compound & symmetry & system & theory & remark & result & lab value \\
\hline
Heusler SnMnNi2 & - & - & r²SCAN & - & net magnetic moment μ 1.11 μ_B/atom & saturation moment per atom = 1.02 μB \\
RhScSb & Pnma, no. 62 & - & r²SCAN & - & net magnetic moment μ 0.00 μ_B/atom & - \\
Rh5Ge3 & Pbam, no. 55 & - & r²SCAN & - & shear elastic modulus 61 GPa; E-modulus 165 GPa & - \\
Ti3Pb2O8 & C2/m, no. 12 & bromine at an interstitial site & r2SCAN+rVV10, against HSE06's band edges & - & donor depth below E_c 1.51 eV; acceptor ionisation energy (E_A − E_V) 1.30 eV; depth of the defect's deepest level from the nearer band edge 1.30 eV & - \\
Ca4Sb2Te & I-42d, no. 122 & (100)-oriented surface & the study of adsorption in HSE06+D4 (starting from r2SCAN's structures) & at this coverage & E_ads(H) from HSE06+D4 0.43 eV & - \\
Ta4CN & C2/m, no. 12 & - & r²SCAN & - & ρ_ph(300 K) along the best-conducting direction (r2SCAN) 13.82 μΩ-cm; ratio of the largest to the smallest principal resistivity calculated with r2SCAN 1.39; r2SCAN electron-phonon resistivity at 77 K in the Ziman approximation 2.31 μΩ-cm; r2SCAN relative temperature coefficient of the electron-phonon resistivity, d(ln ρ)/dT, at 300 K 0.398 % per K; Drude mean free time of electrons at 300 K from the r2SCAN functional 9.5 fs; Drude plasma frequency calculated with r2SCAN 5.57 eV & - \\
Heusler InZrAu2 & - & - & r2SCAN+rVV10 & - & net magnetic moment μ 0.00 μ_B/atom & - \\
Ga7Ag8BTe8S8 & P1, no. 1 & - & HSEsol & - & E_form -0.42 eV per atom & - \\
MnLaSi2 & Cmcm, no. 63 & double counting: fixed, kelvin: 600 & r2SCAN+DMFT at 600 K with a fixed double counting & - & magnetic-ion character at the poorer band edge in DMFT, set to 0 if gapless or if a wide band determines the gap 0.00 % & - \\
ordered AgTe0.5S1.5 & Cc, no. 9 & - & r2SCAN+rVV10 & - & bulk modulus B_0 31 GPa & - \\
Cu6LuO8 & Fm-3m, no. 225 & (111)-oriented surface & r2SCAN+U+rVV10 & - & surface energy σ 1.73 J m⁻² & - \\
In6Cu6Sm & Immm, no. 71 & - & r²SCAN & - & E_form -0.20 eV per atom & - \\
Zn2Ge2AsP3 & C2, no. 5 & - & HSE06 with spin-orbit coupling where it matters, at 300 K & - & hole density-of-states effective mass (HSE06) 0.41 m_0 & - \\
KAg23S8F8 & P1 & (001) surface & r²SCAN & - & surface energy σ 0.28 J m⁻² & - \\
Hf4ZrN5 & R-3m & - & r²SCAN & - & cell volume per atom 11.9 A^3/atom & - \\
SrBa2TeO6 & R-3, no. 148 & - & r²SCAN & - & mass density 6.12 g/cm³; formation energy ΔE_cp relative to the most competing phases -45 meV per atom; cohesive energy 5.08 eV per atom & - \\